DFT results

At the r²SCAN level, Rb5Au4 (P21/c) shows an atomic volume of 38.7 Å3/atom.
At the r²SCAN level, VTaS (P2₁/c, No. 14) shows a bare Drude plasma energy of 3.00 eV, a smallest principal Drude plasma energy ħω_p of 2.89 eV, a lowest bulk plasmon energy of 22.65 eV, a solar absorptance of an opaque sample of 43 %, a visible light transmission (VLT) through a 10 nm film of 17 % and a width of the hyperbolic frequency range of 0.00 eV.
At the r²SCAN level, Bi2SiO5 (C2/c) shows an oxygen 2p occupation number per atom of 5.1 and a band center ε_2p − E_VBM of occupied O states of -2.71 eV.
According to r²SCAN, InNi₆Ca₁₂ (Im3̄, No. 204) has an atomic volume of 27.0 Å3/atom.
According to r²SCAN, Sn₂Pd₃Sc₂ (R3m, No. 160) has a calculated fundamental gap including spin–orbit effects of 0.00 eV.
According to r²SCAN, YNaF₄ (P4/mmm, No. 123) has an average net Bader charge per Na atom of 0.91 e, an average net Bader charge per Y atom of 2.41 e and an average net Bader charge per F atom of -0.83 e.
At the r²SCAN level, Rh₅NiV₂ (I4/mmm, No. 139) shows a net magnetic moment μ of 0.09 μB/atom.
According to r²SCAN, LaMg6Si2 (P4/mmm) has an average QTAIM atomic volume of La of 24.4 Å^3, an average QTAIM atomic volume of Mg of 16.6 Å^3 and an average QTAIM atomic volume of Si of 36.9 Å^3.
At the r²SCAN+U level, CeSiBO5 (P31) shows an average QTAIM atomic volume of Ce of 17.3 Å^3, an average QTAIM atomic volume of Si of 2.8 Å^3, an average QTAIM atomic volume of B of 1.1 Å^3 and an average QTAIM atomic volume of O of 13.9 Å^3.
According to r²SCAN, BiBaO₂Cl (Cmcm, No. 63) has an elastic constant C11 of 92.8 GPa, an elastic constant C12 of 22.8 GPa, an elastic constant C13 of 25.8 GPa, an elastic constant C22 of 48.4 GPa, an elastic constant C23 of 22.8 GPa and an elastic constant C33 of 127 GPa.
At the r²SCAN level, PaAgSbN (P4/nmm) shows a protactinium 6d occupation number per atom of 2.1, an occupied Pa 6d band center relative to the Fermi level of -4.57 eV, a protactinium 5f occupation number per atom of 1.6, an occupied Pa 5f band center relative to the Fermi level of -2.53 eV, a silver 4d occupation number per atom of 9.8 and an occupied Ag 4d band center relative to the Fermi level of -5.28 eV.
At the r²SCAN level, Co₂MgLa₆ (C2/m, No. 12) shows a width of the hyperbolic frequency range of 0.00 eV and an average interband dielectric loss factor ε″ over the 800–2500 nm band of 47.
According to r²SCAN, Zn₄Mg₇Sr₃ (C2/m, No. 12) has a width of the hyperbolic frequency range of 0.00 eV and an average interband dielectric loss factor ε″ over the 800–2500 nm band of 50.
According to r²SCAN, Ga₂Zn₅ (Ibam, No. 72) has an E_form of 0.08 eV atom⁻¹.
At the r²SCAN level, Sn₂Ag₂Sc₂La (R3̄m, No. 166) shows a B_0 of 68 GPa.
According to r²SCAN, Ru₂LaCaSi₂ (P4mm, No. 99) has a distance between the nearest ruthenium and silicon atoms of 2.41 Å, a distance between the nearest calcium and ruthenium atoms of 3.01 Å and a distance between the nearest lanthanum and ruthenium atoms of 3.08 Å.
According to r²SCAN, Rh₇Mo (Fm3̄m, No. 225) has a CIELAB lightness L* of 90, a color coordinate a* of 0.00, a CIE b* of 1 and a C*_ab of 1.
According to r²SCAN+rVV10, C₁₀H₁₀O₆ (P1̄, No. 2) has an average net Bader charge per C atom of 0.53 e, an average net Bader charge per H atom of 0.20 e and an average net Bader charge per O atom of -1.22 e.
At the r²SCAN level, AlMnPb₂S₅ (Cmc2₁, No. 36) shows an Al quadrupolar coupling magnitude of 2.87 MHz and a highest nuclear quadrupole resonance frequency of aluminum of 0.798 MHz.
According to r²SCAN, the 119Sn Mössbauer spectrum of SnSc₃Ag₃Se₈ (R3̄m, No. 166) has a Sn IS vs. CaSnO₃ or SnO₂ of 1.43 mm/s, a ΔE_Q(Sn) of 0.24 mm/s, a principal EFG component V_zz at the Sn site of -2.91 ×10²¹ V/m² and a η_Q(Sn) of 0.00.
According to r²SCAN+rVV10 shifted to the HSE06 gap, AuCs₄H₂Cl (P2/m, No. 10) has a long-wavelength refractive index of 1.82, an ion-clamped dielectric constant of 3.30, a 589 nm refractive index of 1.90, a long-wavelength Δn of 0.016, a birefringence Δn at 589 nm of 0.029 and an Abbe's number of 11.
At the r²SCAN+rVV10 level, C₁₀H₈Cl₄N₂Zn (P1̄, No. 2) shows an average net Bader charge per N atom of -1.36 e, an average net Bader charge per H atom of 0.12 e, an average net Bader charge per Zn atom of 1.19 e, an average net Bader charge per C atom of 0.24 e and an average net Bader charge per Cl atom of -0.45 e.
At the r²SCAN level, Co₂Sc₇S₂ (Imm2, No. 44) shows a real part of the dielectric constant at a wavelength of 633 nm of 3.5 and an absorptive part ε_2 of the complex permittivity for 633 nm light of 17.
At the r²SCAN level, Zn₂Ca₂Ba (Cmmm, No. 65) shows an E_form of -0.18 eV atom⁻¹.
At the r²SCAN level, AuCo₂Nb₂ (P4/mbm, No. 127) shows a density of states at the Fermi level of 0.60 per eV per atom.
At the r²SCAN level, RhNi₃V (Cm, No. 8) shows an E_form of -0.17 eV atom⁻¹.
At the r²SCAN level, orthorhombic BiF₃ shows an elastic constant C11 of 137 GPa, an elastic constant C12 of 79.3 GPa, an elastic constant C13 of 47.7 GPa, an elastic constant C22 of 195 GPa, an elastic constant C23 of 55.0 GPa and an elastic constant C33 of 42.5 GPa.
At the r²SCAN level, Na9O2Br3 (P-3m1) shows a basal-plane hole effective mass of 2.2 m0 and a hole eff. mass (c direction) of 0.70 m0.
At the r²SCAN level, Ga₄Ir₃RhY₂ (P4̄m2, No. 115) shows an elastic shear modulus of 31.0 GPa, a Young's modulus of 87.1 GPa, a Poisson's ratio σ of 0.40, a ρ_calc of 10.5 g/cm³, a K of 150 GPa and a universal anisotropy index A^U of 0.34.
At the r²SCAN level, Ni₅V₃Sb₅ (C2, No. 5) shows a hull distance of 0.0 meV/atom, an energy of cohesion of 4.11 eV atom⁻¹, a ρ_calc of 7.40 g/cm³ and a formation enthalpy with spin-orbit coupling of -0.256 eV atom⁻¹.
According to r²SCAN, TaCu₃Se₂S₂ (Cmm2, No. 35) has a m_h* along a of 0.87 m0, an effective mass of holes in the b direction of 0.91 m0 and a hole eff. mass (c direction) of 0.97 m0.
At the r²SCAN level, CaCoAuP (P4/nmm) shows a plasma energy of 4.23 eV, a root-mean-square Fermi velocity of 5.06 ×10⁵ m/s, a ρ·λ of 15.7 ×10⁻¹⁶ Ω m², a ħω_p,min of 1.97 eV, a largest principal value of ω_p of 4.99 eV and a ρλ product along the best axis of 11.7 ×10⁻¹⁶ Ω m².